Computed values

the aqueous cleavage of the Si-C bond of Si(OSiH3)(OH)2-CH3 (a cluster model of a low-k organosilicate) by H3PO4, 3 further explicit waters, etchant at 1 mol/L, direct path with no adduct by r2SCAN-D4/SMD//B3LYP-D4 (remark: this method missed its lab check; the change with temperature is unreliable; a lower path may exist) -> log10 of the Eyring rate per bond in s⁻¹ (80 °C, 1 mol/L of etchant) -13.2, log10 of the Eyring rate per bond in s⁻¹ (160 °C, 1 mol/L of etchant) -10.4
Ga–P oxidation by HO2⁻(aq) in GaP modeled as the Ga(OH)2(H2O)-PH2 cluster, 3 further explicit waters, etchant at 1 mol/L, multistep oxidation by PBE0-D3(BJ)/SMD//B3LYP-D4 (remark: this method missed its lab check; the change with temperature is unreliable; the metal has fewer neighbors than in many solids, so may react far more easily than its film; the metal may hold too few waters; ωB97M-V's barriers on metals are below measured ones) -> log10 of the Eyring rate per bond in s⁻¹ (80 °C, 1 mol/L of etchant) -0.9
HF-induced Si-Si cleavage of the SiGe model cluster Si(OH)3-Si(SiH3)(GeH3)2 in water, 3 further explicit waters, etchant at 1 mol/L, associative path by r2SCAN-D4/SMD//B3LYP-D4 (remark: this method missed its lab check; the change with temperature is unreliable) -> log10 of the Eyring rate per bond in s⁻¹ (80 °C, 1 mol/L of etchant) 3.9
aqueous cleavage of the Si-O bond of Si(OH)2-O in the ring Si(OH)2O(SiH2O)2 (a cluster model of strained SiO2) by F⁻ with NH4⁺, 3 further explicit waters, etchant at 1 mol/L, its parts already together, associative path by LC-ωPBE-D3(BJ)/SMD//B3LYP-D4 (remark: this method missed its lab check; the change with temperature is unreliable) -> log10 of the Eyring rate per bond in s⁻¹ (80 °C, 1 mol/L of preassociated etchant) 3.2
HF2⁻-mediated Si–O bond scission in the SiO2 model cluster SiF3-OSi(OH)3 in water, no further explicit waters, etchant at 1 mol/L, associative path by LC-ωPBE-D3(BJ)/SMD//B3LYP-D4 (remark: this method missed its lab check; the change with temperature is unreliable; with so few waters the barrier may be far off) -> log10 of the Eyring rate per bond in s⁻¹ (80 °C, 1 mol/L of etchant) 4.2
Si(OH)3-NHSi(NH2)3 + HF reaction in water (Si–N bond breaking, silicon nitride cluster model), 3 further explicit waters, etchant at 1 mol/L, associative path by r2SCAN-D4/SMD//B3LYP-D4 (remark: this method missed its lab check; the change with temperature is unreliable; ωB97M-V's Si-N barriers are far below those from measured etch rates) -> log10 of the Eyring rate per bond in s⁻¹ (80 °C, 1 mol/L of etchant) 5.7
water attack on cluster-modeled SiGe (SiH(GeH3)2-OH) with Si-O bond rupture in aqueous solution, 3 further explicit waters, in pure water, associative path by PBE0-D3(BJ)/SMD//B3LYP-D4 (remark: this method missed its lab check; the change with temperature is unreliable) -> log10 of the Eyring rate per bond in s⁻¹ (80 °C, in pure water) -0.7, log10 of the Eyring rate per bond in s⁻¹ (160 °C, in pure water) 0.2
aqueous cleavage of the Si-O bond of Si(CH3)2-O in the ring Si(CH3)2O(SiH2O) (a cluster model of a low-k organosilicate) by water (helped by H3PO4), 3 further explicit waters, etchant at 1 mol/L, associative path by r2SCAN-D4/SMD//B3LYP-D4 (remark: this method missed its lab check; the change with temperature is unreliable) -> log10 of the Eyring rate per bond in s⁻¹ (80 °C, 1 mol/L of etchant) 5.2, log10 of the Eyring rate per bond in s⁻¹ (160 °C, 1 mol/L of etchant) 4.8
Al(OH)2(H2O)-NHAl(OH)2(H2O) + H2C2O4 Al-N bond-cleavage step in water, on a cluster model of AlN, 3 further explicit waters, etchant at 1 mol/L, a path on which the metal first binds the new group by r2SCAN-D4/SMD//B3LYP-D4 (remark: this method missed its lab check; the change with temperature is unreliable; the metal has fewer neighbors than in many solids, so may react far more easily than its film; the metal may hold too few waters; ωB97M-V's barriers on metals are below measured ones; forms with a further bridge, which can be much lower, were left out) -> log10 of the Eyring rate per bond in s⁻¹ (80 °C, 1 mol/L of etchant) 2.8
Al–O bond cleavage in Al(OH)F(H2O)-OAl(OH)2(H2O) (a cluster model of Al2O3) by H3PO4 in aqueous solution, 3 further explicit waters, etchant at 1 mol/L, a path on which the metal first binds the new group by PBE0-D3(BJ)/SMD//B3LYP-D4 (remark: this method missed its lab check; the change with temperature is unreliable; the metal has fewer neighbors than in many solids, so may react far more easily than its film; the metal may hold too few waters; ωB97M-V's barriers on metals are below measured ones; forms with a further bridge, which can be much lower, were left out) -> log10 of the Eyring rate per bond in s⁻¹ (80 °C, 1 mol/L of etchant) 4.6, log10 of the Eyring rate per bond in s⁻¹ (160 °C, 1 mol/L of etchant) 6.0
Hf-O bond scission in HfF3-OSi(OH)3 (Hf silicate cluster model) by H2O2 in water without O-O bond cleavage, 3 further explicit waters, etchant at 1 mol/L, a path on which the metal first binds the new group by LC-ωPBE-D3(BJ)/SMD//B3LYP-D4 (remark: this method missed its lab check; the change with temperature is unreliable; B3LYP-D4 and ωB97M-V disagree, so the saddle may be misplaced; the metal has fewer neighbors than in many solids, so may react far more easily than its film; the metal may hold too few waters; ωB97M-V's barriers on metals are below measured ones; forms with a further bridge, which can be much lower, were left out) -> log10 of the Eyring rate per bond in s⁻¹ (80 °C, 1 mol/L of etchant) 6.0
aqueous-phase Si–C bond cleavage by H2O in a Si(OH)3-CH3 cluster model of low-k organosilicate glass, no further explicit waters, etchant at 1 mol/L, direct path with no adduct by PBE0-D3(BJ)/SMD//B3LYP-D4 (remark: this method missed its lab check; the change with temperature is unreliable) -> log10 of the Eyring rate per bond in s⁻¹ (80 °C, in pure water) -18.0, log10 of the Eyring rate per bond in s⁻¹ (160 °C, in pure water) -13.3
H3PO4-assisted hydrolysis of the Si–N bond in the silicon nitride cluster model Si(OH)3-NHSiF3 in aqueous solution, 3 further explicit waters, etchant at 1 mol/L, associative path by PBE0-D3(BJ)/SMD//B3LYP-D4 (remark: this method missed its lab check; the change with temperature is unreliable; ωB97M-V's Si-N barriers are far below those from measured etch rates) -> log10 of the Eyring rate per bond in s⁻¹ (80 °C, 1 mol/L of etchant) 0.5, log10 of the Eyring rate per bond in s⁻¹ (160 °C, 1 mol/L of etchant) 0.7
the aqueous cleavage of the Si-O bond of Si(OH)F2-OSiH3 (a cluster model of SiO2) by acid hydrolysis with H3O⁺, 1 further explicit water, etchant at 1 mol/L, associative path by r2SCAN-D4/SMD//B3LYP-D4 (remark: this method missed its lab check; the change with temperature is unreliable; with so few waters the barrier may be far off) -> log10 of the Eyring rate per bond in s⁻¹ (80 °C, 1 mol/L of etchant) -3.9, log10 of the Eyring rate per bond in s⁻¹ (160 °C, 1 mol/L of etchant) -2.3
OH⁻-mediated Sn–O bond scission in the SnO2 model cluster Sn(OH)3-OSn(OH)3 in water, 3 further explicit waters, etchant at 1 mol/L, hydrolysis by PBE0-D3(BJ)/SMD//B3LYP-D4 (remark: this method missed its lab check; the change with temperature is unreliable; the metal has fewer neighbors than in many solids, so may react far more easily than its film; the metal may hold too few waters; ωB97M-V's barriers on metals are below measured ones; forms with a further bridge, which can be much lower, were left out) -> log10 of the Eyring rate per bond in s⁻¹ (80 °C, 1 mol/L of etchant) 6.4
the aqueous cleavage of the Si-Cl bond of Si(SiH3)3-Cl (a cluster model of silicon after a halogen's etch) by water, 6 further explicit waters, in pure water, direct path with no adduct by PBE0-D3(BJ)/SMD//B3LYP-D4 (remark: this method missed its lab check; the change with temperature is unreliable) -> log10 of the Eyring rate per bond in s⁻¹ (80 °C, in pure water) 6.4, log10 of the Eyring rate per bond in s⁻¹ (160 °C, in pure water) 6.0
WO2(OH)-OWO2OH + H2C2O4 W-O bond-cleavage step in water, on a cluster model of WO3, 3 further explicit waters, etchant at 1 mol/L, a path on which the metal first binds the new group by PBE0-D3(BJ)/SMD//B3LYP-D4 (remark: this method missed its lab check; the change with temperature is unreliable; the metal has fewer neighbors than in many solids, so may react far more easily than its film; the metal may hold too few waters; ωB97M-V's barriers on metals are below measured ones; forms with a further bridge, which can be much lower, were left out) -> log10 of the Eyring rate per bond in s⁻¹ (80 °C, 1 mol/L of etchant) 6.8
water attack on cluster-modeled Y2O3 (YCl2(H2O)-OY(OH)2(H2O)) with Y-O bond rupture in aqueous solution, 3 further explicit waters, in pure water, hydrolysis by PBE0-D3(BJ)/SMD//B3LYP-D4 (remark: this method missed its lab check; the change with temperature is unreliable; the metal has fewer neighbors than in many solids, so may react far more easily than its film; the metal may hold too few waters; ωB97M-V's barriers on metals are below measured ones; forms with a further bridge, which can be much lower, were left out) -> log10 of the Eyring rate per bond in s⁻¹ (80 °C, in pure water) 5.6, log10 of the Eyring rate per bond in s⁻¹ (160 °C, in pure water) 6.7
water attack on cluster-modeled SiO2 (SiF3-OSi(OH)3) with Si-O bond rupture in aqueous solution, 1 further explicit water, in pure water, associative path by PBE0-D3(BJ)/SMD//B3LYP-D4 (remark: this method missed its lab check; the change with temperature is unreliable; the vibrations don't confirm a saddle) -> log10 of the Eyring rate per bond in s⁻¹ (80 °C, in pure water) 4.1, log10 of the Eyring rate per bond in s⁻¹ (160 °C, in pure water) 4.2
aqueous-phase scission of the titanium–oxygen bond in Ti(OH)3-OTi(OH)3 (a molecular model for TiO2) by the F⁻ ion, 4 further explicit waters, etchant at 1 mol/L, a path on which the metal first binds the new group by ωB97M-V/C-PCM//B3LYP-D4 (remark: this method missed its lab check; the change with temperature is unreliable; the metal has fewer neighbors than in many solids, so may react far more easily than its film; the metal may hold too few waters; ωB97M-V's barriers on metals are below measured ones; forms with a further bridge, which can be much lower, were left out) -> log10 of the Eyring rate per bond in s⁻¹ (80 °C, 1 mol/L of etchant) 6.8
the aqueous cleavage of the Ge-O bond of GeH2(GeH3)-OH (a cluster model of germanium) by F⁻, 3 further explicit waters, etchant at 1 mol/L, associative path by PBE0-D3(BJ)/SMD//B3LYP-D4 (remark: this method missed its lab check; the change with temperature is unreliable; rough, as its top isn't a saddle) -> log10 of the Eyring rate per bond in s⁻¹ (80 °C, 1 mol/L of etchant) -0.8
Sn-O bond scission of SnF3-OSi(OH)3 by water in aqueous solution, as a cluster model of Sn silicate, 3 further explicit waters, in pure water, hydrolysis by r2SCAN-D4/SMD//B3LYP-D4 (remark: this method missed its lab check; the change with temperature is unreliable; the metal has fewer neighbors than in many solids, so may react far more easily than its film; the metal may hold too few waters; ωB97M-V's barriers on metals are below measured ones; forms with a further bridge, which can be much lower, were left out) -> log10 of the Eyring rate per bond in s⁻¹ (80 °C, in pure water) 3.6, log10 of the Eyring rate per bond in s⁻¹ (160 °C, in pure water) 5.3
OH⁻-mediated Ge–Si bond scission in the SiGe model cluster Ge(SiH3)(OH)2-SiH3 in water, 6 further explicit waters, etchant at 1 mol/L, associative path by PBE0-D3(BJ)/SMD//B3LYP-D4 (remark: this method missed its lab check; the change with temperature is unreliable; ωB97M-V's barriers for Ge and SiGe are far above those from measured etch rates) -> log10 of the Eyring rate per bond in s⁻¹ (80 °C, 1 mol/L of etchant) 0.7
attack of HCl on Sn(CH3)(OH)2-OSn(OH)2CH3 (a cluster representing a tin-oxo resist) that breaks the Sn–O bond in water, 3 further explicit waters, etchant at 1 mol/L, its parts already together, a path on which the metal first binds the new group by ωB97M-V/C-PCM//B3LYP-D4 (remark: this method missed its lab check; the change with temperature is unreliable; the vibrations don't confirm a saddle; the metal has fewer neighbors than in many solids, so may react far more easily than its film; the metal may hold too few waters; ωB97M-V's barriers on metals are below measured ones; forms with a further bridge, which can be much lower, were left out) -> log10 of the Eyring rate per bond in s⁻¹ (80 °C, 1 mol/L of preassociated etchant) 10.1
aqueous cleavage of the Si-H bond of Si(OSiH3)2(SiH3)-H (a cluster model of silicon's native oxide) by F⁻ with NH4⁺, 3 further explicit waters, etchant at 1 mol/L, its parts already together, associative path by LC-ωPBE-D3(BJ)/SMD//B3LYP-D4 (remark: this method missed its lab check; the change with temperature is unreliable) -> log10 of the Eyring rate per bond in s⁻¹ (80 °C, 1 mol/L of preassociated etchant) 1.4
Ge–Si bond oxidation by aqueous H2O2/NH3 in the Ge(SiH3)(OH)2-SiH3 cluster model of SiGe, 3 further explicit waters, etchant at 1 mol/L, its parts already together, multistep oxidation by LC-ωPBE-D3(BJ)/SMD//B3LYP-D4 (remark: this method missed its lab check; the change with temperature is unreliable; ωB97M-V's barriers for Ge and SiGe are far above those from measured etch rates) -> log10 of the Eyring rate per bond in s⁻¹ (80 °C, 1 mol/L of preassociated etchant) -0.5
aqueous-phase oxidation of the Ge-Ge bond of GeH(GeH3)2-GeH3 (Ge cluster model) by H2O2 + HF, 3 further explicit waters, etchant at 1 mol/L, its parts already together, one-step oxidation by PBE0-D3(BJ)/SMD//B3LYP-D4 (remark: this method missed its lab check; the change with temperature is unreliable; B3LYP-D4 and ωB97M-V disagree, so the saddle may be misplaced; ωB97M-V's barriers for Ge and SiGe are far above those from measured etch rates) -> log10 of the Eyring rate per bond in s⁻¹ (80 °C, 1 mol/L of preassociated etchant) -8.7
H3PO4-mediated Si–N bond breaking with H3O⁺ participation in the Si(NHSiH3)(OH)2-NHSiH3 cluster model of SiN_x in aqueous media, 3 further explicit waters, etchant at 1 mol/L, its parts already together, associative path by PBE0-D3(BJ)/SMD//B3LYP-D4 (remark: this method missed its lab check; the change with temperature is unreliable; ωB97M-V's Si-N barriers are far below those from measured etch rates) -> log10 of the Eyring rate per bond in s⁻¹ (80 °C, 1 mol/L of preassociated etchant) 6.5, log10 of the Eyring rate per bond in s⁻¹ (160 °C, 1 mol/L of preassociated etchant) 5.6
aqueous cleavage of the Ge-Ge bond of Ge(OH)3-GeH3 (a cluster model of germanium) by acid hydrolysis with H3O⁺, 3 further explicit waters, etchant at 1 mol/L, associative path by LC-ωPBE-D3(BJ)/SMD//B3LYP-D4 (remark: this method missed its lab check; the change with temperature is unreliable; probably too high, as the hydronium must stay beside the bond; ωB97M-V's barriers for Ge and SiGe are far above those from measured etch rates) -> log10 of the Eyring rate per bond in s⁻¹ (80 °C, 1 mol/L of etchant) -22.0, log10 of the Eyring rate per bond in s⁻¹ (160 °C, 1 mol/L of etchant) -17.7
tin silicate model compound SiF3-OSn(OH)3 undergoing neutral Si–O hydrolysis in aqueous medium, 3 further explicit waters, in pure water, associative path by r2SCAN-D4/SMD//B3LYP-D4 (remark: this method missed its lab check; the change with temperature is unreliable; the metal has fewer neighbors than in many solids, so may react far more easily than its film; the metal may hold too few waters; forms with a further bridge, which can be much lower, were left out) -> log10 of the Eyring rate per bond in s⁻¹ (80 °C, in pure water) 7.6, log10 of the Eyring rate per bond in s⁻¹ (160 °C, in pure water) 8.2
the aqueous cleavage of the Al-N bond of AlCl2(H2O)-NH2 (a cluster model of AlN) by H3PO4, 3 further explicit waters, etchant at 1 mol/L, a path on which the metal first binds the new group by PBE0-D3(BJ)/SMD//B3LYP-D4 (remark: this method missed its lab check; the change with temperature is unreliable; the metal has fewer neighbors than in many solids, so may react far more easily than its film; the metal may hold too few waters; ωB97M-V's barriers on metals are below measured ones) -> log10 of the Eyring rate per bond in s⁻¹ (80 °C, 1 mol/L of etchant) 3.5, log10 of the Eyring rate per bond in s⁻¹ (160 °C, 1 mol/L of etchant) 5.2
the aqueous cleavage of the Hf-O bond of Hf(OH)3-OY(OH)2(H2O) (a cluster model of doped or mixed HfO2) by HF, 3 further explicit waters, etchant at 1 mol/L, a path on which the metal first binds the new group by r2SCAN-D4/SMD//B3LYP-D4 (remark: this method missed its lab check; the change with temperature is unreliable; a structure keeps a stray imaginary mode; the metal has fewer neighbors than in many solids, so may react far more easily than its film; the metal may hold too few waters; ωB97M-V's barriers on metals are below measured ones; forms with a further bridge, which can be much lower, were left out) -> log10 of the Eyring rate per bond in s⁻¹ (80 °C, 1 mol/L of etchant) 5.4